DFT results

[ωB97M-V//ωB97X-D3(BJ)] the gas-phase silylation YCl3 + Si2Cl6 → Y(SiCl3)Cl2 + SiCl4 (remark: not checked against measurements; the saddle lies below the separated products): activation enthalpy at 298 K (from separated reactants, singlet path) = 51.1 kJ/mol
[r2SCAN ΔSCF on HSE06 geometries] pseudomorphic Si0.5Ge0.5 on Si(001), Ge atom (bonded to 3 Si at 2.41 to 2.43 Å; 2.1 Å from the defect's centre; 1.9 Å into the Si0.5Ge0.5 from the interface) at a Si vacancy (charge -2; 0.7 Å into the Si0.5Ge0.5 from the interface) in a stack (remark: atoms' shifts narrowly missed their lab check; one small model of the interface): core-level Ge 2p binding-energy shift (relative to the same atom without the defect) = -1.28 eV